With PW6B95-D3(BJ)//ωB97X-D3(BJ), we obtain for the gas-phase oxidative addition Ir(EtCp) + NH3 → IrH(EtCp)(NH2) (remark: the same calculation in ωB97M-V missed its lab check on activation energies; strong spin-orbit coupling is left out) a TS enthalpy relative to isolated reactants (triplet surface, T = 298 K) of -69.1 kJ mol⁻¹.
Calculations on the gas-phase reaction SiMe3(OEt) → SiHMe3 + MeCHO with ωB97M(2)//PBE0-D3(BJ) (remark: not checked against measurements) yield a single-step barrier height in enthalpy at 298 K of 301.4 kJ mol⁻¹.
With r2SCAN-D4//ωB97X-D3(BJ), we obtain for the gas-phase reaction CoCp(CO) + SiH3NHSiH3 → CoH(N(SiH3)2)Cp(CO) (second reactant: a molecular model of an imide bridge; surface modeled: silicon nitride) (remark: not checked against measurements) an enthalpy of activation at 298 K (singlet pathway, from separated reactants) of 22.5 kJ mol⁻¹.
With CCSD(T)//PBE0-D3(BJ), we obtain for the gas-phase reaction Ti(nPr)(NMe2)3 → TiH(NMe2)3 + propene (remark: not checked against measurements) a single-step barrier height in enthalpy at 298 K of 143.0 kJ mol⁻¹.
With ωB97M(2)//PBE0-D3(BJ), we obtain for the gas-phase reaction BCl2(NiPr2) → BHCl2 + iPrN=CMe2 (remark: not checked against measurements) a single-step barrier height in enthalpy at 298 K of 209.9 kJ mol⁻¹.
With ωB97M-V//ωB97X-D3(BJ), we obtain for the reaction of IrF₆ with CH₃OH to form Ir(CH₃O)F₅ and HF in the gas phase (remark: this method missed its lab check on activation energies; strong spin-orbit coupling is left out) an activation enthalpy ΔH‡ at 298 K (quartet pathway, relative to isolated reactants) of 71.1 kJ mol⁻¹.
With ωB97M(2)//PBE0-D3(BJ), we obtain for the gas-phase reaction SiHCl3 + H2O → SiCl3(OH) + H2 (remark: not checked against measurements; the barrier from the reactants' complex may be much higher) an apparent enthalpy barrier of the single step at 298 K, relative to infinitely separated reactants of 146.6 kJ mol⁻¹.
With ωB97M(2)//ωB97M-V, we obtain for the gas-phase reaction TaI5 + NH3 → TaI4(NH2) + HI (remark: not checked against measurements; the barrier from the reactants' complex may be much higher) an apparent enthalpy barrier of the single step at 298 K, relative to infinitely separated reactants of 34.1 kJ mol⁻¹.